Computed values

HSE06-D3(BJ) run on α-cristobalite SiO2(101) with 4.9 single silanols per nm², band of the Si-O stretch of OH bonded to Si (mixed with the motion of the slab's own bonds; one mode per cell) at the reacting site before the step O-HfCl3* + H2 → O-HfHCl2* + HCl (earlier: HfCl4 binds at O-H and loses Cl as HCl), 1.6 nm² cell (remark: such values missed their lab check in r2SCAN+rVV10) finished: harmonic wavenumber = 944 cm-1
harmonic transition-state theory on optB88-vdW//rev-vdW-DF2 run on the reaction Mo(C6H6)2* → Mo(cyclo[CCHCHCHCHCH])(C6H6)* + H* on Mo(321) precovered with 10.8 H per nm², 1.67 nm² cell (remark: the same calculation in rev-vdW-DF2 missed its lab check on clean surfaces' barriers; may be too fast, as any rise to the separated fragments isn't counted) finished: log10 of the reaction probability per collision from the gas (300 °C, if the layer doesn't block it) = 0.0
r²SCAN run on alpha-quartz GeO2 (P3121), Ru migration by the interstitial mechanism, path: the lowest for long-range travel along one line, charge +1 (remark: the supercell may bias an open shell's anisotropy; not checked against measurements) finished: lowest principal value of the saddle's elastic dipole less the ground state's orientation average (positive if it expands the crystal) = -1.0 eV, middle principal value of the saddle's elastic dipole less the ground state's orientation average (positive if it expands the crystal) = 0.5 eV, highest principal value of the saddle's elastic dipole less the ground state's orientation average (positive if it expands the crystal) = 5.0 eV
HSE06 run on monoclinic HfO2 (P21/c), Ti on Hf's site next to Zr on Hf's site, charge -1, spin 1/2, about C1 symmetry, nucleus: Hf with 7 O at 2.07 to 2.26 Å, 3.41 Å from the atom with the most spin finished: net spin on the atom (in its Voronoi cell) = 0.002 electrons, net d spin on the atom (in its PAW sphere) = 0.002 electrons
r²SCAN run on beta-Si3N4 (P63/m), vacancy of Si next to interstitial H, net spin 0 μB at charge -1 and 1 μB at charge -2, in a metastable form at charge -2 (remark: one charge is never the lowest (negative U); such values missed their lab check) finished: relaxation energy (charge -2, from the geometry of charge -1) = 3.13 eV
HSE06 run on hexagonal lanthanum(III) oxide, Al incorporated on the La sublattice neighboring a vacant O site (AlLa–VO), charge -2, spin 1, on the O site with 4 La at a mean 2.39 Å, about C1 symmetry, nucleus: La with 7 O at 2.32 to 2.78 Å, 3.84 Å from the atom with the most spin (remark: the ground state is unsure; probably depends on the cell's size) finished: net spin on the atom (in its Voronoi cell) = 0.009 electrons, net s spin on the atom (in its PAW sphere) = 0.001 electrons, net d spin on the atom (in its PAW sphere) = 0.005 electrons, net f spin on the atom (in its PAW sphere) = 0.003 electrons
PBEsol run on 4H-SiC(0001), with one H on each top Si atom, band of the skeletal bend at N bonded to two C and Hf (mixed with the skeletal bend at Hf bonded to three N and Si; torsion of CH3 bonded to N; 2 modes per cell) at the reacting site after the step Si-H* + Hf(NMe2)4 → Si-Hf(NMe2)3* + HNMe2, 1.0 nm² cell (remark: not checked against measurements; the product may have lower forms; less sure, as it couples to atoms that were held; rough, from few k-points) finished: infrared intensity (per cell, summed over both in-plane directions) = 28 km/mol
RPBE at r²SCAN's lattice run on wurtzite GaN (P63mc), P on N's site next to interstitial N, charge 0, Cs symmetry, local vibrational mode: the 3rd highest of 4, shared by the defect's N and P, in a phonon gap (remark: its lab check passed, but had no case like this) finished: harmonic wavenumber = 380 cm-1
LAK ΔSCF on r²SCAN geometries run on a-Ga2O3, O atom (neighbours Ga at 1.87 Å (which has 4 O), Ga at 1.90 Å (5 O), Ga at 1.96 Å (4 O); 2.37 Å from the defect) at interstitial H (charge -1; as H on metal; nearest metals Ga at 1.7 Å, Ga at 1.9 Å, Ga at 2.8 Å, Ga at 3.2 Å and Ga at 3.3 Å) (remark: not checked against measurements; a learned potential made the glass; usually not the lowest form at this charge; without the cell's charged background, about 0.2 eV higher per unit of positive charge) finished: core-level O 1s binding-energy shift (relative to its element's mean in the defect-free film) = -0.94 eV
HSE06 run on sinoite (disilicon dinitride oxide), Sb incorporated on the Si sublattice (SbSi), net spin 0 μB at charge +1 and 1 μB at charge 0 (remark: such energies were too low in their lab check) finished: vertical emission energy if radiative (electron capture at charge +1) = 1.73 eV, vertical photoionization energy (electron release from charge 0) = 5.20 eV, vertical emission energy if radiative (hole capture at charge 0) = 1.40 eV, vertical photoionization energy (hole release from charge +1) = 4.86 eV
r²SCAN + one-dimensional multiphonon theory with HSE06 coupling run on α-aluminium oxide, C incorporated on the O sublattice neighboring an interstitial H atom (C(O)–H(i)), net spin 0 μB at charge +1 and 1 μB at charge 0 (remark: a lower electronic state was found; one vibration describes it poorly; from an extrapolated curve; other routes probably dominate; depends on where the coupling is taken; such values missed their lab check badly, and real capture can be far faster) finished: direct multiphonon capture cross-section at 300 K (electron capture at charge +1) = 6.9e-18 cm²
LAK on r²SCAN geometries run on amorphous In-Ga-Zn-O (In:Ga:Zn = 2:3:1), O atom (bonded to 3 In and 1 Ga; to 2 In and 1 Ga without the defect; 3.74 Å from the defect) at an O vacancy (charge 0; the missing O was bonded to 2 In, 1 Ga and 1 Zn; nearest metals Zn at 1.6 Å, Ga at 1.7 Å, In at 2.4 Å, In at 2.6 Å and In at 3.5 Å) (remark: such values missed their lab check; a learned potential made the glass) finished: quadrupole coupling C_Q of ¹⁷O = 3.72 MHz
HSE06 run on monoclinic zirconium oxide, W incorporated on the Zr sublattice (WZr), charge 0, spin 1, about C1 symmetry, nucleus: Zr with 7 O at 2.06 to 2.26 Å, 3.45 Å from the atom with the most spin finished: net spin on the atom (in its Voronoi cell) = 0.006 electrons, net s spin on the atom (in its PAW sphere) = 0.002 electrons, net d spin on the atom (in its PAW sphere) = 0.004 electrons
HSE06-D3(BJ)//r²SCAN+rVV10 run on fluorine-terminated silicon (110) with one Si-F bond per top-layer atom, etch step (*Si)(*SiF)2SiF + Cl2(g) → (*Si)(*SiF)SiClF + *SiClF (Cl2 breaking the Si-Si chain bond), 1.25 nm² cell (remark: its k-points omit Γ, so the gap may be too wide) finished: theoretical gap of the thin slab with its surface states (before the step) = 2.43 eV, highest occupied level of the slab (before the step, relative to vacuum) = -7.38 eV, lowest unoccupied level of the slab (before the step, relative to vacuum) = -4.95 eV, theoretical gap of the thin slab with its surface states (after the step, with any gaseous product gone) = 2.43 eV, highest occupied level of the slab (after the step, with any gaseous product gone, relative to vacuum) = -7.31 eV, lowest unoccupied level of the slab (after the step, with any gaseous product gone, relative to vacuum) = -4.87 eV
PW6B95-D3(BJ)//ωB97X-D3(BJ) run on gas-phase ligand exchange Ga(CH3)3 + Al(N(CH3)2)3 → Ga(N(CH3)2)(CH3)2 + Al(N(CH3)2)2(CH3) (remark: not checked against measurements) finished: reaction enthalpy at 298 K = 13.9 kJ/mol
ωB97M-V/C-PCM//B3LYP-D4 run on breaking of the Si-N bond by F⁻(aq) in silicon nitride modeled as the cluster SiF3-N(SiH3)2, 2 further explicit waters, etchant at 1 mol/L, associative path (remark: this method missed its lab check; ωB97M-V's Si-N barriers are far below those from measured etch rates) finished: Gibbs energy barrier at 25 °C (largest rise from the reactants or any minimum reached first) = 56.8 kJ/mol, log10 of the Eyring rate per bond in s⁻¹ (25 °C, 1 mol/L of etchant) = 2.8
PBEsol run on cubic Au (gold) (Fm-3m), Au-site Pd impurity at the 60° dislocation (b = 1/2⟨110⟩), Burgers vector 1/2⟨110⟩, line along ⟨110⟩, glide plane (111), one defect per 8.7 Å of line (remark: the same calculation in r2SCAN missed its lab check in other metals; only the best place tried, as it's hardly bound or is repelled) finished: binding energy to the dislocation (positive if they attract) = 0.02 eV